First-principles data

Q: What does DFT (r2SCAN) give for tantalum niobium oxide (TaNb3O8) in Immm, orthorhombic?
A: The volume is 12 Å³ per atom.

Task: estimate the DFT-LDA result for In2GaP2Sb in Cm, monoclinic (remark: doubtful: it includes the strain energy of another functional's geometry).
Answer: energy of formation -0.2 eV per atom

Q: What does hybrid DFT (HSE06) give for helvine (Be3Mn4Si3O12S) (remark: not the ground state)?
A: The Poisson's ratio (Hill average) is 0.324, the longitudinal speed of sound in a polycrystal is 7.659 km/s, the transverse speed of sound in a polycrystal is 3.905 km/s and the elastic Debye temperature is 563.0 K.

Task: estimate the DFT (r2SCAN) result for a neutral Ga vacancy (Vac_Ga) in V-Zn-Ga compound VZn2Ga in P4/mmm, tetragonal (32 atoms per supercell).
Answer: mean outward shift of the defect site's first shell of neighbours -0.045 Å and largest shift of a host atom 0.104 Å

Q: What does DFT-LDA give for MgAg2SnTeSe3 in Cm (remark: doubtful: it includes the strain energy of another functional's geometry)?
A: The energy of formation is -0.3 eV per atom.

Task: estimate the hybrid DFT (HSE06) result for Pd incorporated on the Zn sublattice (PdZn) in chalcopyrite ZnSnAs2 (substitution level 1/8) (remark: doubtful).
Answer: substitution energy 1.1 eV

Q: What does HISS give for the Zr-Ti-Au compound Zr3Ti3Au2 in Pmm2, orthorhombic?
A: The density of states within about 0.4 eV of the Fermi level is 0.591 states/eV per atom.

Task: estimate the hybrid DFT (HSE06) result for the (11-20) surface of Ru-Cu-Al compound Ru3CuAl2 in P-3m1, trigonal (8.4 Å thick film).
Answer: density of states within about 0.2 eV of the Fermi level 0.669 states/eV per atom

Task: estimate the SevenNet-0+D3(BJ) (machine-learned potential) result for Zn2AlIn3Si2N8 in C2.
Answer: bulk modulus 171 GPa

Q: What does DFT (r2SCAN) give for a (110) thin film of cesium thallium vanadium fluoride (Cs2TlVF6) (~13 Å thick, outermost F replaced by Br)?
A: The largest spin moment on one atom is 1.639 μB.

Task: estimate the DFT (PBEsol) result for Li incorporated on the Zn sublattice (LiZn) in Sc-Zn compound Sc4Zn in I4/mmm, tetragonal (substitution level 1/5).
Answer: density of states within about 0.4 eV of the Fermi level 1.484 states/eV per atom

Task: estimate the TM result for the (110) surface of Rh-Pt-Cu compound RhPtCu4 in P4/mmm, tetragonal (5.7 Å thick film).
Answer: density of states within about 0.2 eV of the Fermi level 0.959 states/eV per atom

Q: What does DFT (PBEsol) give for LuTlPo2 in R-3m, rhombohedral?
A: The energy of formation is -0.7 eV per atom.

Q: What does DFT (r2SCAN) give for the Nb-Mo-Al compound Nb6Mo5Al in C2/m, monoclinic?
A: The lattice constant a is 7.899 Å, the lattice constant b is 13.68 Å and the lattice constant c is 4.534 Å.

Q: What does TM give for Si incorporated on the B sublattice (SiB) in CuBSSe in I212121, orthorhombic (substitution level 1/10)?
A: The calculated widest gap near the Fermi level is 1.465 eV and the calculated gap between filled and empty levels is 0.000 eV.

Task: estimate the DFT (r2SCAN) result for Sb incorporated on the Hf sublattice (SbHf) (next to 6 S) in a sheet of Hf2TiS5Se (dopant: Sb, 25%).
Answer: work function 6.1 eV